Compound; System; Method; Remark; Result
hydrolysis of the Si–N bond in the SiCN cluster model Si(NH2)3-N(CH3)SiH3 by H2O in aqueous solution; microsolvated by 3 additional waters, in pure water, associative channel; LC-ωPBE-D3(BJ)/SMD//B3LYP-D4; this method missed its lab check; "ΔG(separated reactants → adduct IM3) at 25 °C -0.7 kJ mol⁻¹; ΔG of adduct intermediate IM4 with respect to the separate reactants at 25 °C 22.2 kJ mol⁻¹; Gibbs energy at 25 °C of the fifth transition state, in which the silicon–nitrogen bond breaks, measured from the separate reactants 32.5 kJ mol⁻¹"
combined attack by H3PO4(aq) and H3O⁺(aq) on the SiON model cluster Si(NH2)2(OH)-OSiH3 with rupture of the Si–O bond; reactants plus 3 explicit H2O, preformed etchant complex conc. 1 M, associative mechanism; PBE0-D3(BJ)/SMD//B3LYP-D4; this method missed its lab check; "ΔG(separated reactants → adduct IM3) at 25 °C -25.5 kJ mol⁻¹; ΔG of adduct intermediate IM4 with respect to the separate reactants at 25 °C -86.6 kJ mol⁻¹; Gibbs energy of the fifth transition state relative to the separated reactants (Si-O forms, 25 °C) -52.0 kJ/mol; Gibbs energy change from the separated reactants to the fifth intermediate (adduct) at 25 °C -74.9 kJ mol⁻¹; free energy of the sixth intermediate, an adduct, with respect to the isolated reactants at 25 °C -74.4 kJ mol⁻¹; G(Int7, adduct) − G(separated reactants) at 25 °C -57.7 kJ mol⁻¹"
aqueous cleavage of the Si-Si bond of SiF2-Si on an edge of a ten-atom silicon cage capped with H, as on a (100) face (a cluster model of silicon), by water (helped by NH3); with 3 extra explicit water molecules and 1 M etchant, via an associative route; ωB97M-V/SMD//B3LYP-D4; this method missed its lab check; "ΔG(INT3) vs. separated reactants (bond broken, new group on the center, 25 °C) -4.3 kJ mol⁻¹; ΔG(isolated reactants → H-transfer TS4) at 25 °C 3.1 kJ mol⁻¹; relative Gibbs energy of the post-reaction complex (25 °C, separated reactants as zero) -93.7 kJ mol⁻¹"
rupture of the Si–N linkage of SiF3–NHSiH3 (a molecular model of silicon nitride) on reaction with the F⁻ ion in water; with 6 extra explicit water molecules and 1 M etchant, via an associative route; LC-ωPBE-D3(BJ)/SMD//B3LYP-D4; this method missed its lab check; "ΔG(separated reactants → adduct IM3) at 25 °C -9.2 kJ mol⁻¹; ΔG of adduct intermediate IM4 with respect to the separate reactants at 25 °C -65.2 kJ mol⁻¹; Gibbs energy at 25 °C of the fifth transition state, in which the silicon–nitrogen bond breaks, measured from the separate reactants -38.9 kJ mol⁻¹; relative Gibbs energy of the post-reaction complex (25 °C, separated reactants as zero) -51.7 kJ mol⁻¹"